Compound	System	Method	Remark	Result
layered hexagonal (held flat) AlN	clamped to the wurtzite phase's (0001) plane at +2% biaxial strain	r²SCAN+rVV10	-	ECN(Al) 4.0; d_mean(Al), bond length 1.873 Å; ECN(N) 4.0; d_mean(N), bond length 1.873 Å
AlN with 4.17% cation-site La doping in the layered-hexagonal (h-BN-type) phase, layers held planar	zero stress, one Al₄₆La₂N₄₈ special quasirandom structure (SQS)	r²SCAN+rVV10	-	ECN(Al) 4.5; d_mean(Al), bond length 1.948 Å; ECN(La) 5.0; d_mean(La), bond length 2.288 Å; ECN(N) 4.3; d_mean(N), bond length 1.949 Å
monoclinic (P21/c) ZrO2 with Al on 6.25% of the cation sites and compensating vacancies on 1.56% of the O sites	clamped to the polar phase's (001) plane at -2% biaxial strain, in its own lowest orientation, one quasi-random Zr30Al2O63 cell	r²SCAN+rVV10	-	ECN(Al) 5.2; d_mean(Al), bond length 1.918 Å; ECN(Zr) 6.5; d_mean(Zr), bond length 2.118 Å; ECN(O) 3.3; d_mean(O), bond length 2.104 Å
Al-doped monoclinic Hf₀.₅Zr₀.₅O₂ (P21/c) with Al on 6.25% of cation sites and charge-compensating vacancies on 1.56% of O sites	Hf₁₅Zr₁₅Al₂O₆₃ SQS supercell, one configuration, matched to the polar phase's (111) plane at +1% biaxial strain, own lowest-energy orientation	r²SCAN+rVV10	the monoclinic phase is strongly distorted	ECN(Al) 5.1; d_mean(Al), bond length 1.911 Å; ECN(Hf) 6.2; d_mean(Hf), bond length 2.114 Å; ECN(Zr) 6.0; d_mean(Zr), bond length 2.121 Å